Calculated properties

half-Heusler niobium iron antimonide by MS2 -> mean atomic volume 17 A^3/atom